Formula  Symmetry  Case  Functional  Remark  Defect formation energy [eV]
RbAu$_3$Si  #146  V$_{Au}$[0] center, 35-atom supercell, elemental reference states  hybrid DFT (HSE06)  doubtful: it includes the strain energy of another functional's geometry  0.28
Cs$_2$LiPO$_4$  #36  H$_{i}$[0] center, 32-atom supercell, elemental reference states  PBEsol+D3(BJ)  doubtful: it includes the strain energy of another functional's geometry  2.95
CdZn$_5$S$_6$  #8  V$_{S}$[0] center (site 4 of 6), 48-atom supercell, elemental reference states  r²SCAN+SOC  doubtful: it includes the strain energy of another functional's geometry  4.02
Ba$_2$Mg$_4$Sn$_3$Ge  #115  V$_{Sn}$[0] center (4-fold site), 30-atom supercell, elemental reference states  r²SCAN+rVV10  doubtful: it includes the strain energy of another functional's geometry  0.90
CaIr2Ge2  I4/mmm  neutral Ca vacancy, 25-atom cell, from the pure elements  PET-OMAD-S (machine-learned potential)  -  3.08
InAl$_5$As$_6$  #146  V$_{As}$[0] center (site 4 of 4), 24-atom supercell, elemental reference states  DFT (r2SCAN)  -  3.97
In8P3AsSb4  Pm  neutral In vacancy (site 7 of 8), 32-atom cell, from the pure elements  MACE-MPA-0+D3(BJ) (machine-learned potential)  -  1.94
NaMg$_2$AlS$_4$  #121  Mg$_{Al}$[0] center, 64-atom supercell, elemental reference states  PBEsol+D3  doubtful: it includes the strain energy of another functional's geometry  1.97
SrAuZnGa$_2$  #119  H$_{i}$[0] center, 25-atom supercell, elemental reference states  r²SCAN+SOC  doubtful: it includes the strain energy of another functional's geometry  0.12
Sc$_4$AgCu$_2$Al  #166  Cu$_{Ag}$[0] center, 32-atom supercell, elemental reference states  DFT (PBEsol)  -  0.00
SnZnSeTe  Cm  neutral Te vacancy, 36-atom cell, from the pure elements  rVV10  -  1.18
Ag$_3$Te  #221  V$_{Ag}$[0] center, 32-atom simulation cell, Ag-rich chemical potentials  r²SCAN+SOC  doubtful: it includes the strain energy of another functional's geometry  -0.11
Hf$_5$TiN$_5$  #12  V$_{N}$[0] center (site 3 of 3), 33-atom supercell, elemental reference states  r²SCAN+SOC  doubtful: it includes the strain energy of another functional's geometry  3.85
TiTa2Mo3  P4/mmm  neutral Ti vacancy, 24-atom cell, from the pure elements  DFT (r2SCAN)  -  4.15
Fe4PtNi3  P4/mmm  neutral Ni-on-Fe antisite, 32-atom cell, from the pure elements  DFT (PBEsol)  -  0.00
V4SbSe8  I-4m2  neutral H interstitial, 26-atom cell, from the pure elements  DFT (PBEsol)  -  0.34
FeIr4Co3  I4/mmm  neutral Ir-on-Co antisite (next to 4 Fe and 8 Ir), 32-atom cell, from the pure elements  SOGGA  doubtful: it includes the strain energy of another functional's geometry  -0.21
Mg$_6$Y$_2$Zr  #191  V$_{Mg}$[0] center, 27-atom supercell, elemental reference states  DFT (LDA)  doubtful: it includes the strain energy of another functional's geometry  1.42
Pb7S3SeTe3  Cm  neutral Pb-on-S antisite (site 3 of 3), 42-atom cell, from the pure elements  DFT (LDA)  doubtful: it includes the strain energy of another functional's geometry  2.68
Ba2SrHf2O7  I4/mmm  neutral Hf vacancy, 24-atom cell, from the pure elements  hybrid DFT (HSE06)  doubtful: it includes the strain energy of another functional's geometry  18.09
Mg2RuFeO6  R3  neutral Ru-on-Fe antisite, 40-atom cell, from the pure elements  SCAN+rVV10  doubtful: it includes the strain energy of another functional's geometry  1.18
La$_2$Ni$_3$Zn$_5$  #115  Ni$_{i}$[0] center, 30-atom supercell, elemental reference states  MS-PBEl  doubtful: it includes the strain energy of another functional's geometry  0.30
ScNbRuRh  #216  Ru$_{Sc}$[0] center, 32-atom supercell, elemental reference states  PET-OMat-S (machine-learned potential)  -  1.81
LaZr$_8$  #139  He$_{i}$[0] center, 27-atom simulation cell, Zr-rich chemical potentials  BEEF-vdW  doubtful: it includes the strain energy of another functional's geometry  2.68
Mg$_5$Rh$_4$In  #123  Mg$_{i}$[0] center, 40-atom supercell, elemental reference states  optB88-vdW  doubtful: it includes the strain energy of another functional's geometry  3.68
La2Zn7Ga  P-4m2  neutral La vacancy, 30-atom cell, from the pure elements  rev-vdW-DF2  doubtful: it includes the strain energy of another functional's geometry  3.69
D022 WNi$_3$  -  V$_{W}$[0] center, 36-atom simulation cell, W-rich chemical potentials  hybrid DFT (HSE06)  doubtful: it includes the strain energy of another functional's geometry  0.97
InAlSe$_2$  #9  Ar$_{i}$[0] center, 32-atom supercell, elemental reference states  DFT (PBEsol)  -  1.44
Sc$_2$Te$_3$  #2  V$_{Te}$[0] center (site 3 of 6), 40-atom simulation cell, Sc-rich chemical potentials  DFT (r2SCAN)  -  0.95
Ba2Au4Ga3Sn  P-4m2  neutral Au vacancy (site 3 of 3), 30-atom cell, from the pure elements  hybrid DFT (HSE06)  doubtful: it includes the strain energy of another functional's geometry  1.66
Ga$_6$P$_3$AsSb$_2$  #156  V$_{Ga}$[0] center (site 1 of 6), 36-atom supercell, elemental reference states  mBEEF  doubtful: it includes the strain energy of another functional's geometry  2.65
In$_5$Al$_2$N$_2$P$_5$  #44  V$_{P}$[0] center (site 5 of 5), 28-atom supercell, elemental reference states  N12  doubtful: it includes the strain energy of another functional's geometry  2.19